First-principles data

| Formula | Space group | Functional | Result |
|---|---|---|---|
| F₁₂Mg₃Rb₂Sc | R3̄m, #166 | DFT-r2SCAN | Rb 4p PDOS per atom integrated over occupied states 6.0; rubidium 4p band centre (filled states only, Fermi level at zero) -7.25 eV; Sc 3d PDOS per atom integrated over occupied states 1.0; scandium 3d band centre (filled states only, Fermi level at zero) -2.13 eV; F 2p PDOS per atom integrated over occupied states 5.7; fluorine 2p band centre (filled states only, Fermi level at zero) -1.34 eV |
| CeNa₃O₆Y₂ | C2/m, #12 | r2SCAN+U | nearest-neighbour Y–O distance 2.29 Å; nearest-neighbour Ce–O distance 2.39 Å; nearest-neighbour Na–O distance 2.46 Å |